{"formula": "PbGe2Si5", "sg": "Cm, No. 8", "case": "using the Sn2PbSi5 cell parameters", "xc": "PBEsol", "lowest zone-centre optic mode frequency (negative when imaginary) [cm-1]": 53.69}
{"formula": "iridium(IV) oxide", "sg": "P42/mnm, No. 136", "case": "+2.25% shear, axes [100] and [001]", "xc": "HSE06", "lowest zone-centre optic mode frequency (negative when imaginary) [cm-1]": 190.7}
{"formula": "W3Nb2Ta", "sg": "P4/mmm, No. 123", "xc": "HSE06", "lowest zone-centre optic mode frequency (negative when imaginary) [cm-1]": 62.73}
{"formula": "Sn3AgAu4", "sg": "Pmm2, No. 25", "xc": "PBEsol", "lowest zone-centre optic mode frequency (negative when imaginary) [cm-1]": 24.73}
{"formula": "ZnCr6Si", "sg": "P4/mmm, No. 123", "xc": "PET-OMat-S (machine-learned potential)", "lowest zone-centre optic mode frequency (negative when imaginary) [cm-1]": 140.2}
{"formula": "K2CdSnS4", "sg": "C2", "xc": "r²SCAN+D3(BJ)-ATM", "lowest zone-centre optic mode frequency (negative when imaginary) [cm-1]": 61.66, "average ε∞": 4.267, "directionally averaged long-wavelength refractive index": 2.066}
{"formula": "A15 Nb3Sn", "sg": "Pm-3n", "case": "-1% uniaxial strain along [111]", "xc": "r2SCAN", "lowest zone-centre optic mode frequency (negative when imaginary) [cm-1]": 73.75}
{"formula": "A15 IrNb3", "case": "+0.5% (001) biaxial strain", "xc": "PBEsol", "lowest zone-centre optic mode frequency (negative when imaginary) [cm-1]": 107.9}